Formula; Symmetry; Case; Functional; Result
BiSbSeTe₂; No. 8; bromine at the tellurium position (Br_Te) (site 1 of 4), substitution level 1/12; PBE0; "calculated widest band gap in the vicinity of the Fermi level 0.423 eV; calculated E_LUMO − E_HOMO 0.000 eV"
Mg₂SnO₄; No. 55; (100) facet, 10.4 Å thin film; PBE; E_vac − E_VBM 6.54 eV
rutile-type IrO₂; -; iron at the iridium position (Fe_Ir), substitution level 1/8; BLYP; "DOS near EF (about ±0.4 eV) 0.547 states/eV per atom; DOS spin polarization near EF 4.58 %; net spin magnetization integrated over the cell 3.895 Bohr magnetons; highest spin magnetic moment among all atomic sites 3.411 Bohr magnetons"
Cs₂CuNbSe₄; No. 70; -; PBEsol; "calculated widest band gap in the vicinity of the Fermi level 1.649 eV; calculated E_LUMO − E_HOMO 1.649 eV"